DFT results

r2SCAN gives PtTiO4 (Imma) a formation energy from the elements of -1.8 eV per atom.
r2SCAN+rVV10 predicts that CsRb2Bi (P63mc) has a formation energy from the elements of -0.5 eV per atom.